Calculated properties

Formula & Space group & Theory & Result \\
\hline
monoclinic PN2H (phosphorus nitride imide) & P2/c & r2SCAN & RMS atomic displacement (P, a axis, 298 K) 0.063 Å; r.m.s. amplitude of vibration of phosphorus parallel to the b axis at 298 K 0.060 Å; √⟨u_c²⟩ of P at 298 K 0.061 Å; RMS atomic displacement (N, a axis, 298 K) 0.078 Å; r.m.s. amplitude of vibration of nitrogen parallel to the b axis at 298 K 0.080 Å; √⟨u_c²⟩ of N at 298 K 0.085 Å \\
PbHfS3 & Pnma & r²SCAN+rVV10 & RMS atomic displacement (Pb, a axis, 298 K) 0.134 Å; r.m.s. amplitude of vibration of lead parallel to the b axis at 298 K 0.112 Å; √⟨u_c²⟩ of Pb at 298 K 0.160 Å; RMS atomic displacement (Hf, a axis, 298 K) 0.104 Å; r.m.s. amplitude of vibration of hafnium parallel to the b axis at 298 K 0.082 Å; √⟨u_c²⟩ of Hf at 298 K 0.101 Å \\